Simulation summary

Formula & Symmetry & System & Method & Remark & Result \\
\hline
Bi₂Cs & Fd3̄m, cubic & - & revPBE & doubtful & density of electronic states g(E) within roughly 0.2 eV on either side of the Fermi level 0.709 states/eV per atom \\
ordered NiGe₀.₅Si₀.₅ & P2₁/m, monoclinic & (100) in-plane biaxial strain of -1.6% & PBEsol & - & density of electronic states g(E) within roughly 0.2 eV on either side of the Fermi level 0.281 states/eV per atom; avg. in-plane stress (+ = tension) -2.827 GPa \\
CuSnO₂ & P4mm, tetragonal & - & LDA & - & density of electronic states g(E) within roughly 0.2 eV on either side of the Fermi level 0.464 states/eV per atom; average band velocity magnitude at EF 3.113 10⁵ m/s \\
CoMn₆Mo & P6̄m2, hexagonal & - & vdW-DF-cx & - & density of electronic states g(E) within roughly 0.2 eV on either side of the Fermi level 1.338 states/eV per atom \\
TaNbN2 & P-6m2 & - & PBE & doubtful & density of electronic states g(E) within roughly 0.2 eV on either side of the Fermi level 0.076 states/eV per atom \\
ScGe2TaS6 & Fm-3m & - & r2SCAN & - & density of electronic states g(E) within roughly 0.2 eV on either side of the Fermi level 0.216 states/eV per atom \\
Al₅Mo₃ & P4/mmm, tetragonal & - & PBEsol & - & density of electronic states g(E) within roughly 0.2 eV on either side of the Fermi level 0.722 states/eV per atom \\
Sr2CdAlBi4 & I-4m2 & -4.5% biaxial strain in the (001) plane & TPSS & - & density of electronic states g(E) within roughly 0.2 eV on either side of the Fermi level 0.366 states/eV per atom \\
Pd₂BaPAs & P4mm, tetragonal & - & PBEsol & - & density of electronic states g(E) within roughly 0.2 eV on either side of the Fermi level 0.396 states/eV per atom \\
alpha-Zr & - & - & revPBE & - & density of electronic states g(E) within roughly 0.2 eV on either side of the Fermi level 1.003 states/eV per atom; average band velocity magnitude at EF 3.373 10⁵ m/s \\
FeCuSeTe & R3m, rhombohedral & - & WC & - & density of electronic states g(E) within roughly 0.2 eV on either side of the Fermi level 0.692 states/eV per atom; average band velocity magnitude at EF 3.676 10⁵ m/s; spin polarization near EF -24.43 %; largest on-site spin moment 2.604 μ_B \\
SnCuInAg & Pm, monoclinic & under an applied pressure of 0.5 GPa & PBEsol+D3(BJ) & - & density of electronic states g(E) within roughly 0.2 eV on either side of the Fermi level 0.362 states/eV per atom \\
Hf₂Ni & Fm3̄m, cubic & - & PW91 & - & density of electronic states g(E) within roughly 0.2 eV on either side of the Fermi level 1.473 states/eV per atom; average band velocity magnitude at EF 2.925 10⁵ m/s \\
Ag & Cmcm, orthorhombic & - & RPBE & - & density of electronic states g(E) within roughly 0.2 eV on either side of the Fermi level 0.245 states/eV per atom; average band velocity magnitude at EF 13.11 10⁵ m/s \\
Al4NAs2Sb & Pmm2 & - & AM05 & - & density of electronic states g(E) within roughly 0.2 eV on either side of the Fermi level 0.070 states/eV per atom \\
ReWO₆ & - & 2D sheet & LDA & - & density of electronic states g(E) within roughly 0.2 eV on either side of the Fermi level 0.251 states/eV per atom \\